Computed values

[r²SCAN] 4H-SiC (P63mc), Cl on C's site next to vanadium (V, which isn't a vacancy) on Si's site, in its lowest form at each charge (remark: the spin is unsure; not checked against measurements): Ω_rel for q = +1 with EF at the valence-band maximum = 15.1 Å3, relaxation volume in charge state +1 with the Fermi level at the conduction band minimum = 15.5 Å3, biaxial strain coefficient of the formation energy ((001) plane, tensile strain positive) in charge state +1, Fermi energy at the valence-band maximum = -530 meV/%, strain derivative of the defect formation energy for uniaxial stress along [100] (tensile strain positive), charge state +1, EF at the VBM, minimum over defect orientations = -217 meV/%, upper limit over orientations of the formation energy vs. tensile strain slope, uniaxial stress along [100], charge +1, Fermi energy at the valence band edge = -203 meV/%
[r²SCAN] cubic GaSb, tellurium on the antimony site, in its lowest form at each charge (remark: not checked against measurements): Ω_rel for q = +1 with EF at the valence-band maximum = 6.6 Å3, relaxation volume in charge state +1 with the Fermi level at the conduction band minimum = 29.2 Å3, biaxial strain coefficient of the formation energy ((001) plane, tensile strain positive) in charge state +1, Fermi energy at the valence-band maximum = -25 meV/%, ∂E_form/∂ε for [110] uniaxial loading with free lateral relaxation, tensile strain positive, charge +1, Fermi energy at the VBM = -12 meV/%
[HSE] HfSiO4 (I4_1/amd), interstitial beryllium atom, in the lowest form on its migration path (remark: not checked against measurements): Ω_rel for q = +2 with EF at the valence-band maximum = 3.8 Å3, relaxation volume in charge state +2 with the Fermi level at the conduction band minimum = 11.7 Å3
[HSE] diamond-cubic Ge (Fd-3m), Ag on Ge's site, in its lowest form at each charge (remark: the spin is unsure): Ω_rel for q = +1 with EF at the valence-band maximum = 5.6 Å3, relaxation volume in charge state +1 with the Fermi level at the conduction band minimum = 13.7 Å3, lowest (most negative or least positive) strain derivative of the formation energy among defect orientations, (001) biaxial tension, charge state +1, Fermi level at the valence band maximum = -103 meV/%, max. slope of formation energy vs. (001) biaxial tensile strain across orientational variants of the defect, q = +1, EF = VBM = 108 meV/%, strain derivative of the defect formation energy for uniaxial stress along [110] (tensile strain positive), charge state +1, EF at the VBM, minimum over defect orientations = -50 meV/%, upper limit over orientations of the formation energy vs. tensile strain slope, uniaxial stress along [110], charge +1, Fermi energy at the valence band edge = 53 meV/%
[r²SCAN] MoN (Pnma), interstitial chlorine atom, another low site, Cl takes a site of N and pushes that atom out, Cl next to 6 Mo and 8 N, host N displaced off the lattice sites, 0.10 Å from the nearest ideal N site (remark: rough, from a coarse k-mesh): defect relaxation volume = 20.5 Å3
[DD-r2SCAN] beta-Ga2O3 (C2/m), Fe on Ga's site next to Zn on Ga's site, in its lowest form at each charge (remark: not checked against measurements): Ω_rel for q = -1 with EF at the valence-band maximum = 4.8 Å3, relaxation volume in charge state -1 with the Fermi level at the conduction band minimum = -2.4 Å3
[DD-r2SCAN] wurtzite GaN, cadmium on the gallium site complexed with iron on the gallium site, in its lowest form at each charge (remark: not checked against measurements): Ω_rel for q = -1 with EF at the valence-band maximum = 9.7 Å3, relaxation volume in charge state -1 with the Fermi level at the conduction band minimum = 3.6 Å3, biaxial strain coefficient of the formation energy ((001) plane, tensile strain positive) in charge state -1, Fermi energy at the valence-band maximum = -178 meV/%, strain derivative of the defect formation energy for uniaxial stress along [100] (tensile strain positive), charge state -1, EF at the VBM, minimum over defect orientations = -61 meV/%, upper limit over orientations of the formation energy vs. tensile strain slope, uniaxial stress along [100], charge -1, Fermi energy at the valence band edge = -59 meV/%
[r²SCAN] VSi2 (P6222), N migration by the interstitial mechanism, at the highest saddle for diffusion in three dimensions, N next to 3 Si and 1 V (remark: rough, from a coarse k-mesh): defect relaxation volume = 9.6 Å3
[r²SCAN] HfZrO4 (Pc), scandium on the hafnium site complexed with scandium on the hafnium site, an ordered alloy, in its lowest form at each charge (remark: the pair may not be bound; not checked against measurements): Ω_rel for q = -2 with EF at the valence-band maximum = 2.4 Å3, relaxation volume in charge state -2 with the Fermi level at the conduction band minimum = -1.8 Å3, biaxial strain coefficient of the formation energy ((001) plane, tensile strain positive) in charge state -2, Fermi energy at the valence-band maximum = -13 meV/%, ∂E_form/∂ε for [100] uniaxial loading with free lateral relaxation, tensile strain positive, charge -2, Fermi energy at the VBM = 41 meV/%
[r²SCAN] diamond cubic Si, single vacancy complexed with an interstitial lithium atom, in its lowest form at each charge (remark: the spin is unsure): Ω_rel for q = +1 with EF at the valence-band maximum = 5.8 Å3, relaxation volume in charge state +1 with the Fermi level at the conduction band minimum = 3.0 Å3, biaxial strain coefficient of the formation energy ((001) plane, tensile strain positive) in charge state +1, Fermi energy at the valence-band maximum = -45 meV/%, strain derivative of the defect formation energy for uniaxial stress along [110] (tensile strain positive), charge state +1, EF at the VBM, minimum over defect orientations = -57 meV/%, upper limit over orientations of the formation energy vs. tensile strain slope, uniaxial stress along [110], charge +1, Fermi energy at the valence band edge = 15 meV/%
[DD-r2SCAN] monoclinic ZrO2 (P21/c), Al on Zr's site next to Ge on Zr's site, in its lowest form at each charge (remark: not checked against measurements): Ω_rel for q = -1 with EF at the valence-band maximum = -3.4 Å3, relaxation volume in charge state -1 with the Fermi level at the conduction band minimum = -3.7 Å3, biaxial strain coefficient of the formation energy ((001) plane, tensile strain positive) in charge state -1, Fermi energy at the valence-band maximum = 314 meV/%, ∂E_form/∂ε for [100] uniaxial loading with free lateral relaxation, tensile strain positive, charge -1, Fermi energy at the VBM = 0 meV/%
[r²SCAN] 3C-GaP, nitrogen on the phosphorus site complexed with a gallium vacancy, in its lowest form at each charge (remark: not checked against measurements): Ω_rel for q = -1 with EF at the valence-band maximum = -22.6 Å3, relaxation volume in charge state -1 with the Fermi level at the conduction band minimum = -19.6 Å3, biaxial strain coefficient of the formation energy ((001) plane, tensile strain positive) in charge state -1, Fermi energy at the valence-band maximum = 142 meV/%, strain derivative of the defect formation energy for uniaxial stress along [110] (tensile strain positive), charge state -1, EF at the VBM, minimum over defect orientations = 22 meV/%, upper limit over orientations of the formation energy vs. tensile strain slope, uniaxial stress along [110], charge -1, Fermi energy at the valence band edge = 118 meV/%
[DD-r2SCAN] diamond (C), aluminum on a lattice site complexed with silicon on a lattice site, in its lowest form at each charge (remark: the pair may not be bound): Ω_rel for q = -1 with EF at the valence-band maximum = 19.4 Å3, relaxation volume in charge state -1 with the Fermi level at the conduction band minimum = 18.5 Å3, biaxial strain coefficient of the formation energy ((001) plane, tensile strain positive) in charge state -1, Fermi energy at the valence-band maximum = -1015 meV/%, strain derivative of the defect formation energy for uniaxial stress along [110] (tensile strain positive), charge state -1, EF at the VBM, minimum over defect orientations = -533 meV/%, upper limit over orientations of the formation energy vs. tensile strain slope, uniaxial stress along [110], charge -1, Fermi energy at the valence band edge = -471 meV/%
[r²SCAN] Ti (P6_3/mmc), migration of the argon interstitial, at the highest saddle for diffusion within the (001) plane, Ar next to 6 Ti, host Ti displaced off the lattice sites (remark: rough, from a coarse k-mesh): defect relaxation volume = 22.9 Å3
[GGA-PBEsol] zinc-blende AlAs, nitrogen on the arsenic site complexed with an arsenic vacancy, in the lowest form on its migration path (remark: not checked against measurements): Ω_rel for q = -1 with EF at the valence-band maximum = -60.0 Å3, relaxation volume in charge state -1 with the Fermi level at the conduction band minimum = -56.3 Å3
[r²SCAN] α-quartz SiO2, fluorine on the oxygen site complexed with magnesium on the silicon site, in its lowest form at each charge (remark: not checked against measurements): Ω_rel for q = -1 with EF at the valence-band maximum = 16.7 Å3, relaxation volume in charge state -1 with the Fermi level at the conduction band minimum = 1.8 Å3, biaxial strain coefficient of the formation energy ((001) plane, tensile strain positive) in charge state -1, Fermi energy at the valence-band maximum = -87 meV/%, strain derivative of the defect formation energy for uniaxial stress along [100] (tensile strain positive), charge state -1, EF at the VBM, minimum over defect orientations = -59 meV/%, upper limit over orientations of the formation energy vs. tensile strain slope, uniaxial stress along [100], charge -1, Fermi energy at the valence band edge = 2 meV/%
[HSE] monoclinic HfO2 (P2_1/c), niobium on the hafnium site complexed with strontium on the hafnium site, in its lowest form at each charge (remark: not checked against measurements): Ω_rel for q = -1 with EF at the valence-band maximum = 9.5 Å3, relaxation volume in charge state -1 with the Fermi level at the conduction band minimum = 9.4 Å3, biaxial strain coefficient of the formation energy ((001) plane, tensile strain positive) in charge state -1, Fermi energy at the valence-band maximum = -228 meV/%, ∂E_form/∂ε for [100] uniaxial loading with free lateral relaxation, tensile strain positive, charge -1, Fermi energy at the VBM = -107 meV/%
[HSE] Si2N2O (Cmc21), C on N's site next to a vacancy of N, in its lowest form at each charge (remark: not checked against measurements): Ω_rel for q = -1 with EF at the valence-band maximum = 2.9 Å3, relaxation volume in charge state -1 with the Fermi level at the conduction band minimum = -6.4 Å3
[r²SCAN] wurtzite ZnO (P6_3mc), silver on the zinc site complexed with sodium on the zinc site, in its lowest form at each charge (remark: not checked against measurements): Ω_rel for q = -1 with EF at the valence-band maximum = 9.9 Å3, relaxation volume in charge state -1 with the Fermi level at the conduction band minimum = 8.2 Å3, biaxial strain coefficient of the formation energy ((001) plane, tensile strain positive) in charge state -1, Fermi energy at the valence-band maximum = -77 meV/%, strain derivative of the defect formation energy for uniaxial stress along [100] (tensile strain positive), charge state -1, EF at the VBM, minimum over defect orientations = -25 meV/%, upper limit over orientations of the formation energy vs. tensile strain slope, uniaxial stress along [100], charge -1, Fermi energy at the valence band edge = -18 meV/%
[r²SCAN] CuAl2 (I4/mcm), Ar on Al's site near Al on Cu's site: defect relaxation volume (192-site supercell) = 25.7 Å3, d_min(defect–Al) = 2.81 Å
[DD-r2SCAN] cubic ZnSe, zinc vacancy, in its lowest form at each charge (remark: not checked against measurements): Ω_rel for q = -1 with EF at the valence-band maximum = -10.3 Å3, relaxation volume in charge state -1 with the Fermi level at the conduction band minimum = -21.5 Å3, biaxial strain coefficient of the formation energy ((001) plane, tensile strain positive) in charge state -1, Fermi energy at the valence-band maximum = 36 meV/%, strain derivative of the defect formation energy for uniaxial stress along [110] (tensile strain positive), charge state -1, EF at the VBM, minimum over defect orientations = 4 meV/%, upper limit over orientations of the formation energy vs. tensile strain slope, uniaxial stress along [110], charge -1, Fermi energy at the valence band edge = 32 meV/%
[r²SCAN] alpha-Al2O3 (R-3c), carbon on the aluminum site complexed with an interstitial hydrogen atom, in its lowest form at each charge (remark: depends on the cell's size; not checked against measurements): Ω_rel for q = +2 with EF at the valence-band maximum = 7.3 Å3, relaxation volume in charge state +2 with the Fermi level at the conduction band minimum = 23.2 Å3, biaxial strain coefficient of the formation energy ((001) plane, tensile strain positive) in charge state +2, Fermi energy at the valence-band maximum = 165 meV/%, strain derivative of the defect formation energy for uniaxial stress along [100] (tensile strain positive), charge state +2, EF at the VBM, minimum over defect orientations = 39 meV/%, upper limit over orientations of the formation energy vs. tensile strain slope, uniaxial stress along [100], charge +2, Fermi energy at the valence band edge = 74 meV/%
[RPBE] rock-salt TaC, rhodium on the tantalum site (remark: not checked against measurements): defect relaxation volume = -0.6 Å3, slope of the defect formation energy versus biaxial strain in the (001) plane (tensile positive) = 19 meV/%, strain derivative of the defect formation energy under uniaxial tension along [100] = 8 meV/%
[r²SCAN] Mo2C (Pbcn), interstitial O, most stable site, O next to 4 Mo, host C displaced off the lattice sites (remark: rough, from a coarse k-mesh): defect relaxation volume = 8.9 Å3
[HSE] 2H-AlN, yttrium on the aluminum site complexed with zinc on the aluminum site, in its lowest form at each charge (remark: not checked against measurements): Ω_rel for q = +1 with EF at the valence-band maximum = 16.2 Å3, relaxation volume in charge state +1 with the Fermi level at the conduction band minimum = 23.1 Å3, biaxial strain coefficient of the formation energy ((001) plane, tensile strain positive) in charge state +1, Fermi energy at the valence-band maximum = -291 meV/%, strain derivative of the defect formation energy for uniaxial stress along [100] (tensile strain positive), charge state +1, EF at the VBM, minimum over defect orientations = -131 meV/%, upper limit over orientations of the formation energy vs. tensile strain slope, uniaxial stress along [100], charge +1, Fermi energy at the valence band edge = -69 meV/%
[r²SCAN] bixbyite Y2O3, aluminum on the yttrium site complexed with an oxygen interstitial, in its lowest form at each charge (remark: not checked against measurements): Ω_rel for q = +2 with EF at the valence-band maximum = -3.7 Å3, relaxation volume in charge state +2 with the Fermi level at the conduction band minimum = 5.0 Å3, lowest (most negative or least positive) strain derivative of the formation energy among defect orientations, (001) biaxial tension, charge state +2, Fermi level at the valence band maximum = -41 meV/%, max. slope of formation energy vs. (001) biaxial tensile strain across orientational variants of the defect, q = +2, EF = VBM = 171 meV/%, strain derivative of the defect formation energy for uniaxial stress along [110] (tensile strain positive), charge state +2, EF at the VBM, minimum over defect orientations = -39 meV/%, upper limit over orientations of the formation energy vs. tensile strain slope, uniaxial stress along [110], charge +2, Fermi energy at the valence band edge = 96 meV/%
[RPBE] rock-salt ZrN (Fm-3m), Rh on Zr's site (remark: not checked against measurements): defect relaxation volume = 2.8 Å3, slope of the defect formation energy versus biaxial strain in the (001) plane (tensile positive) = -66 meV/%, strain derivative of the defect formation energy under uniaxial tension along [100] = -27 meV/%
[HSE] alpha-quartz GeO2 (P3121), interstitial Cr, in the lowest form on its migration path (remark: a rival form or path lies close; not checked against measurements): Ω_rel for q = +3 with EF at the valence-band maximum = -10.2 Å3, relaxation volume in charge state +3 with the Fermi level at the conduction band minimum = 16.7 Å3
[r²SCAN] Pt (Fm-3m), interstitial sulfur atom, another low site, S next to 6 Pt, 1.97 Å from the nearest ideal Pt site (remark: run without spin, though r2SCAN would give the crystal moments; rough, from a coarse k-mesh): defect relaxation volume = 21.1 Å3
[DD-r2SCAN] CuAu-I ordered InGaAs2 (P-4m2), indium on the arsenic site, an ordered alloy, in its lowest form at each charge (remark: the spin is unsure; not checked against measurements): Ω_rel for q = +1 with EF at the valence-band maximum = 15.1 Å3, relaxation volume in charge state +1 with the Fermi level at the conduction band minimum = 31.1 Å3, biaxial strain coefficient of the formation energy ((001) plane, tensile strain positive) in charge state +1, Fermi energy at the valence-band maximum = -70 meV/%, minimum strain derivative of the defect formation energy over orientations, uniaxial tension along [100] of the tetragonal cell, charge state +1, Fermi level at the VBM = -115 meV/%, formation energy change per unit tensile strain under uniaxial stress along [100] (tetragonal axes), highest value over orientations, q = +1, EF at the valence band maximum = 46 meV/%
[r²SCAN] Nb (Im-3m), interstitial fluorine atom, most stable site, F next to 6 Nb (remark: rough, from a coarse k-mesh): defect relaxation volume = 10.2 Å3
[HSE] zinc-blende GaAs (F-43m), silicon on the arsenic site complexed with an arsenic vacancy, in its lowest form at each charge: Ω_rel for q = +2 with EF at the valence-band maximum = 21.8 Å3, relaxation volume in charge state +2 with the Fermi level at the conduction band minimum = 59.3 Å3, lowest (most negative or least positive) strain derivative of the formation energy among defect orientations, (001) biaxial tension, charge state +2, Fermi level at the valence band maximum = -120 meV/%, max. slope of formation energy vs. (001) biaxial tensile strain across orientational variants of the defect, q = +2, EF = VBM = -100 meV/%, strain derivative of the defect formation energy for uniaxial stress along [110] (tensile strain positive), charge state +2, EF at the VBM, minimum over defect orientations = -60 meV/%, upper limit over orientations of the formation energy vs. tensile strain slope, uniaxial stress along [110], charge +2, Fermi energy at the valence band edge = -42 meV/%